Computed values

YHfIr2 (P4/mmm)
functional: SOGGA
elastic constant C13: 147.2 GPa
elastic constant C33: 263.4 GPa
elastic constant C44: 67.18 GPa
Poisson's ratio (Hill average): 0.346
longitudinal speed of sound in a polycrystal: 4.130 km/s
transverse speed of sound in a polycrystal: 2.003 km/s

Cs2AgCuTe2 (P-6m2, no. 187)
functional: r2SCAN
elastic constant C13: 11.25 GPa
elastic constant C33: 37.46 GPa
elastic constant C44: 12.85 GPa
Poisson's ratio (Hill average): 0.263
longitudinal speed of sound in a polycrystal: 3.011 km/s
transverse speed of sound in a polycrystal: 1.708 km/s

K5AgO2Te (P4/mmm, no. 123)
functional: HSE06
elastic constant C13: 15.79 GPa
elastic constant C33: 47.25 GPa
elastic constant C44: 7.59 GPa
Poisson's ratio (Hill average): 0.301
longitudinal speed of sound in a polycrystal: 3.653 km/s
transverse speed of sound in a polycrystal: 1.949 km/s

Fe2WCSn (P4/mmm, no. 123)
functional: PBEsol
elastic constant C13: 101.0 GPa
elastic constant C33: 536.8 GPa
elastic constant C44: 83.77 GPa
largest spin moment on one atom: 1.712 μB
Poisson's ratio (Hill average): 0.288
longitudinal speed of sound in a polycrystal: 5.711 km/s

CaTaNO2 (P4/mmm)
functional: PBEsol
elastic constant C13: 94.49 GPa
elastic constant C33: 453.6 GPa
elastic constant C44: 97.01 GPa
Poisson's ratio (Hill average): 0.260
longitudinal speed of sound in a polycrystal: 7.343 km/s
transverse speed of sound in a polycrystal: 4.182 km/s

RaPdCl6 (R-3m, no. 166)
functional: r2SCAN
elastic constant C13: 18.89 GPa
elastic constant C33: 71.33 GPa
elastic constant C44: 13.58 GPa
Poisson's ratio (Hill average): 0.306
longitudinal speed of sound in a polycrystal: 3.109 km/s
transverse speed of sound in a polycrystal: 1.643 km/s

Na5CuO2Te (P4/mmm, no. 123)
functional: PBEsol
elastic constant C13: 23.80 GPa
elastic constant C33: 68.39 GPa
elastic constant C44: 10.69 GPa
Poisson's ratio (Hill average): 0.302
longitudinal speed of sound in a polycrystal: 4.290 km/s
transverse speed of sound in a polycrystal: 2.285 km/s

Na2HCl (P4/mmm, no. 123)
functional: rVV10
elastic constant C13: 10.59 GPa
elastic constant C33: 56.27 GPa
elastic constant C44: 13.21 GPa
Poisson's ratio (Hill average): 0.236
longitudinal speed of sound in a polycrystal: 5.263 km/s
transverse speed of sound in a polycrystal: 3.096 km/s

LiCoC2O6 (R-3, no. 148)
functional: r2SCAN
elastic constant C13: 31.76 GPa
elastic constant C33: 127.5 GPa
elastic constant C44: 34.53 GPa
Poisson's ratio (Hill average): 0.221
longitudinal speed of sound in a polycrystal: 7.083 km/s
transverse speed of sound in a polycrystal: 4.238 km/s

V2NbCo3 (P4/mmm, no. 123)
functional: HSE06
remark: doubtful: it relaxed to a cell whose proportions differ from the given one's by over 8%
elastic constant C13: 121.2 GPa
elastic constant C33: 292.7 GPa
elastic constant C44: 117.5 GPa
largest spin moment on one atom: 1.867 μB
Poisson's ratio (Hill average): 0.261
longitudinal speed of sound in a polycrystal: 6.320 km/s

CrFe5Al2 (I4/mmm, no. 139)
functional: PBEsol
elastic constant C13: 179.8 GPa
elastic constant C33: 316.3 GPa
elastic constant C44: 158.2 GPa
largest spin moment on one atom: 2.271 μB
Poisson's ratio (Hill average): 0.277
longitudinal speed of sound in a polycrystal: 7.192 km/s

NbCu2 (P6/mmm, no. 191)
functional: BLYP
elastic constant C13: 79.38 GPa
elastic constant C33: 329.5 GPa
elastic constant C44: 47.46 GPa
Poisson's ratio (Hill average): 0.298
longitudinal speed of sound in a polycrystal: 5.381 km/s
transverse speed of sound in a polycrystal: 2.885 km/s

stannite Cu2CdSiTe4 (I-42m, no. 121)
functional: PBEsol
elastic constant C13: 46.22 GPa
elastic constant C33: 72.58 GPa
elastic constant C44: 31.20 GPa
Poisson's ratio (Hill average): 0.320
longitudinal speed of sound in a polycrystal: 3.828 km/s
transverse speed of sound in a polycrystal: 1.972 km/s

IrCo2PdGa4 (R-3m, no. 166)
functional: r2SCAN
elastic constant C13: 116.9 GPa
elastic constant C33: 291.3 GPa
elastic constant C44: 54.34 GPa
largest spin moment on one atom: 1.246 μB
Poisson's ratio (Hill average): 0.339
longitudinal speed of sound in a polycrystal: 4.834 km/s

MgTaRu2 (P4/mmm, no. 123)
functional: HSE06
elastic constant C13: 96.79 GPa
elastic constant C33: 262.4 GPa
elastic constant C44: 75.74 GPa
Poisson's ratio (Hill average): 0.274
longitudinal speed of sound in a polycrystal: 5.334 km/s
transverse speed of sound in a polycrystal: 2.977 km/s

NbZn2Co (P4/mmm)
functional: r2SCAN
elastic constant C13: 115.4 GPa
elastic constant C33: 245.3 GPa
elastic constant C44: 94.98 GPa
Poisson's ratio (Hill average): 0.351

RbKNaSb (P6_3mc, no. 186)
functional: PBEsol
elastic constant C13: 7.14 GPa
elastic constant C33: 23.58 GPa
elastic constant C44: 7.65 GPa
Poisson's ratio (Hill average): 0.239
longitudinal speed of sound in a polycrystal: 3.028 km/s
transverse speed of sound in a polycrystal: 1.773 km/s

In4Ga2P3As3 (P-4m2, no. 115)
functional: SG4
elastic constant C13: 52.26 GPa
elastic constant C33: 97.21 GPa
elastic constant C44: 41.75 GPa
Poisson's ratio (Hill average): 0.290
Vickers hardness (empirical estimate): 4.922 GPa
longitudinal speed of sound in a polycrystal: 4.634 km/s

AuZn2Ag (P4/mmm, no. 123)
functional: LDA
elastic constant C13: 150.2 GPa
elastic constant C33: 168.9 GPa
elastic constant C44: 87.88 GPa
Poisson's ratio (Hill average): 0.387

Pd2AuSn (P4/mmm, no. 123)
functional: optB88-vdW
elastic constant C13: 135.7 GPa
elastic constant C33: 154.0 GPa
elastic constant C44: 48.98 GPa
Poisson's ratio (Hill average): 0.419
longitudinal speed of sound in a polycrystal: 3.651 km/s
transverse speed of sound in a polycrystal: 1.363 km/s

ScAsO3 (R3m, no. 160)
functional: PBEsol
elastic constant C13: 54.71 GPa
elastic constant C33: 93.70 GPa
elastic constant C44: 22.25 GPa
Poisson's ratio (Hill average): 0.347
longitudinal speed of sound in a polycrystal: 5.821 km/s
transverse speed of sound in a polycrystal: 2.820 km/s

CsIrS2 (R3m, no. 160)
functional: PBEsol
elastic constant C13: 40.74 GPa
elastic constant C33: 109.8 GPa
elastic constant C44: 32.03 GPa
Poisson's ratio (Hill average): 0.271
longitudinal speed of sound in a polycrystal: 4.239 km/s
transverse speed of sound in a polycrystal: 2.376 km/s

Ba4CaO5 (I4/m, no. 87)
functional: r2SCAN
elastic constant C13: 47.70 GPa
elastic constant C33: 132.5 GPa
elastic constant C44: 36.84 GPa
Poisson's ratio (Hill average): 0.281
longitudinal speed of sound in a polycrystal: 4.818 km/s
transverse speed of sound in a polycrystal: 2.659 km/s

CaLa2PbO6 (R-3, no. 148)
functional: PBEsol
elastic constant C13: 37.28 GPa
elastic constant C33: 111.2 GPa
elastic constant C44: 37.67 GPa
Poisson's ratio (Hill average): 0.272
longitudinal speed of sound in a polycrystal: 4.683 km/s
transverse speed of sound in a polycrystal: 2.620 km/s